Computed values

We ran PET-OMAD-S (machine-learned potential) on stannite Cu2CdGeTe4 ((001) biaxial strain, ε = +2.4%) and found that its V/N is 29 Å³/atom.